First-principles data

| Crystal | Symmetry | Theory | Remark | Formation energy [eV/atom] | lab value |
|---|---|---|---|---|---|
| MgGeAsP | I212121, orthorhombic | r2SCAN+D3(BJ) | - | -0.37 | - |
| Ag4HfTe3S | Cm, monoclinic | SevenNet-0+D3(BJ) (machine-learned potential) | - | -0.27 | - |
| Hf4AuZnN2 | P-6m2 | PBEsol | - | -1.10 | - |
| TaAu | Cmme, orthorhombic | HSE06 | - | -0.10 | - |
| AgAsSe2 | R3m, rhombohedral | PBEsol | - | -0.05 | AgAsSe2 (phase not stated): formation enthalpy = -54.4 kJ/mol (298 K, EMF) |
| Ca2Mg3InZn6 | I4mm | r2SCAN | - | -0.12 | - |
| Ga3AlNSb3 | Pm, monoclinic | SOGGA11 | - | 0.03 | - |
| FeIrCu2 | P4mm, tetragonal | PET-OMat-S (machine-learned potential) | not the ground state | 0.07 | - |
| K2AgNbO4 | I-4, tetragonal | MACE-MPA-0 (machine-learned potential) | - | -1.96 | - |
| TiPtS4 | P-3m1, trigonal | r2SCAN+D3(BJ)-ATM | - | -1.05 | - |
| Au3Si | Cmmm, orthorhombic | r2SCAN+SOC | - | 0.23 | - |
| Ti3NbAl2N2 | P3m1, trigonal | PET-MAD-S 1.6 (machine-learned potential) | - | -1.19 | - |
| Zr2Ti3Ir | R-3m, rhombohedral | rev-vdW-DF2 | doubtful: it includes the strain energy of another functional's geometry | -0.46 | - |
| LaScSe3 | Pnma | r2SCAN+SOC | doubtful: it includes the strain energy of another functional's geometry | -2.19 | - |
| TaWV2S8 | Pmm2 | LDA | doubtful: it includes the strain energy of another functional's geometry | -1.07 | - |
| AuAg4 | I4/m, tetragonal | PBEsol | - | -0.03 | - |
| MgLu2O4 | Imma, orthorhombic | HSE06 | - | -3.31 | - |
| Mg3Zn5O8 | P3m1, trigonal | LDA | doubtful: it includes the strain energy of another functional's geometry | -2.20 | - |
| CuAg2In | I4/mmm, tetragonal | PET-MAD-S 1.6 (machine-learned potential) | - | 0.04 | - |
| Ca3Sn2PbTe6 | C2/m, monoclinic | PBEsol | - | -0.98 | - |
| KHCl2 | C2/c, monoclinic | PBEsol | - | -1.30 | - |
| Zr3Mg2 | R-3m, rhombohedral | TM | - | 0.12 | - |
| Tl3SeCl | C2/m, monoclinic | LDA | doubtful: it includes the strain energy of another functional's geometry | -0.52 | - |
| Mg2ZnS3 | P63/mcm, hexagonal | r2SCAN | - | -1.39 | - |
| AgIn4AlSe8 | P-42m, tetragonal | SevenNet-l3i5 (machine-learned potential) | - | -0.56 | - |
| MgAu2SiSe4 | I-42m, tetragonal | PET-OMAD-S (machine-learned potential) | - | -0.34 | - |
| K2SnBr4 | C2/m, monoclinic | optPBE-vdW | doubtful: it relaxed to a cell whose proportions differ from the given one's by over 8% | -1.62 | - |
| Nb6RhPt | Pm-3, cubic | LDA | - | -0.35 | - |
| NbRu | Pmmn, orthorhombic | BLYP | doubtful: it includes the strain energy of another functional's geometry | 0.07 | - |
| BaSrNBr | R3m, rhombohedral | HSE06 | - | -1.36 | - |
| BaSrAg2P2 | P-3m1, trigonal | N12 | - | -0.64 | - |
| RbKLi2Te2 | P4mm, tetragonal | PBEsol | - | -1.06 | - |